{"formula": "B2 CoAl", "xc": "optB86b-vdW", "density of states within about 0.2 eV of the Fermi level [states/eV per atom]": 0.434, "mean Fermi velocity [10⁵ m/s]": 3.149, "Drude plasma energy (mean over directions) [eV]": 3.993, "resistivity times mean free path, ρλ (mean over directions) [10⁻¹⁶ Ω m²]": 17.22}
{"formula": "zinc-blende BeSe", "sg": "F-43m", "case": "-0.75% strain applied along the [111] axis", "observed": "unstrained BeSe (zincblende, F-43m): smallest direct gap 5.5 eV (direct gap at zone centre)", "xc": "GW (G0W0 from PBE)", "calculated smallest direct gap [eV]": 5.788}